Calculated properties

| compound | symmetry | method | volume per atom [A^3/atom] |
|---|---|---|---|
| Gd4O5 | Immm | r²SCAN | 14.3 |
| ZnMnCrTe3 | Imm2 | r²SCAN+rVV10 | 29.5 |